DFT results

crystal  symmetry  functional  result
BiAlS3  #40  r²SCAN+rVV10  EFG Vzz (Bi) -3.21 ×10²¹ V/m²; η of the EFG at Bi 0.53; abs(CQ) for Bi 32.7 MHz; max. NQR freq. (Bi) 5.33 MHz; EFG Vzz (Al) -2.14 ×10²¹ V/m²; η of the EFG at Al 0.64
hydrogen chloride  #36  r²SCAN+rVV10  mean Bader basin volume V_Bader of H 3.9 Å^3; mean Bader basin volume V_Bader of Cl 32.1 Å^3
Tm2Cu2In  P4/mbm  DFT (r2SCAN)  intraband plasma frequency 4.05 eV; Fermi-surface rms average of vF 4.01 ×10⁵ m/s; product of electrical resistivity ρ and carrier mean free path λ 13.2 ×10⁻¹⁶ Ω m²; smallest intraband plasma frequency 3.23 eV; maximum plasma energy ħω_p 5.32 eV; ρλ product along the best axis 8.43 ×10⁻¹⁶ Ω m²
Zr3PtCu2Al3  #189  DFT (r2SCAN)  shear modulus 80.9 GPa; Young's modulus E 204 GPa; Poisson's coefficient ν 0.26; volumetric mass density 7.37 g cm⁻³; hydrostatic bulk modulus 142 GPa; universal anisotropic index 0.32
ScAlB4  #55  DFT (r2SCAN)  reflectivity for light of wavelength 450 nm 43 %; reflectivity for light of wavelength 550 nm 45 %; reflectivity for light of wavelength 633 nm 49 %; reflectivity for light of wavelength 650 nm 49 %
RbAg2F5  #15  DFT (r2SCAN)  hull distance 41 meV atom⁻¹; atomization energy per atom 3.11 eV/atom; volumetric mass density 4.62 g cm⁻³
Ag5SbS4Cl2  #38  DFT (r2SCAN)  formation energy -0.34 eV/atom
Cu8GaGe2  #71  DFT (r2SCAN)  average Bader charge of Cu 0.01 e; average Bader charge of Ga 0.19 e; average Bader charge of Ge -0.14 e
C15H11Br2N3Zn  #15  DFT (r2SCAN)  r2SCAN gap without SOC 2.74 eV
Pt4Sn5  #194  DFT (r2SCAN)  Pt-5d N(EF) per eV per Pt atom 0.20; Sn-5s N(EF) per eV per Sn atom 0.067; Sn-5p N(EF) per eV per Sn atom 0.28
Sn5Bi  #191  DFT (r2SCAN)  EFG Vzz (Bi) -29.0 ×10²¹ V/m²; η of the EFG at Bi 0.00; abs(CQ) for Bi 296 MHz; max. NQR freq. (Bi) 49.3 MHz
PbSnTeO6  #163  r²SCAN shifted to the HSE06 gap  direct optical absorption onset E_onset at 1 μm⁻¹ 3.67 eV; computed E_onset − Eg 0.43 eV; direct optical absorption onset E_onset at 10 μm⁻¹ 4.40 eV; α_dir(589 nm) 0.00 per μm; maximum theoretical PV efficiency for a 0.5-micrometer-thick absorber (direct absorption only) 0.5 %
BaTm2ZnO5  #62  DFT (r2SCAN)  incompressibility 148 GPa
C30H40S2  P-1  r²SCAN+rVV10  conduction-band effective mass at 23° from [110] 0.81 m₀; conduction-band effective mass at 17° from [1−10] 4.3 m₀
La4RhGe  C2/c  DFT (r2SCAN)  intraband plasma frequency 2.19 eV; Fermi-surface rms average of vF 2.76 ×10⁵ m/s; product of electrical resistivity ρ and carrier mean free path λ 30.2 ×10⁻¹⁶ Ω m²; smallest intraband plasma frequency 1.76 eV; maximum plasma energy ħω_p 2.57 eV; ρλ product along the best axis 22.3 ×10⁻¹⁶ Ω m²
Ni6SbSe2  I4mm  DFT (r2SCAN)  EFG Vzz (Sb) 0.43 ×10²¹ V/m²; η of the EFG at Sb 0.00; abs(CQ) for Sb 5.67 MHz; max. NQR freq. (Sb) 1.70 MHz